First-principles data

Calculations on the recoil ejection of HfF from the surface of reconstructed clean monoclinic HfO2(001) after O → 2 F replacement at a density of 2.8 per nm² (outward-normal kick to the whole HfF group incl. shared ligands, 4 Hf-O, 1 Hf-F and 1 F-Hf bonds to the surface, Hf 1.21 Å below the highest atom, 1.06 nm² cell, 0 K) with r²SCAN molecular dynamics (remark: not checked against measurements) yield an outward translational energy of desorbed HfF2O (estimated, 21.16 eV recoil) of 1.78 eV, an outward translational energy of desorbed HfF2O (estimated, 22.16 eV recoil) of 5.22 eV and an outward translational energy of desorbed HfF2O (estimated, 28.61 eV recoil) of 13.00 eV.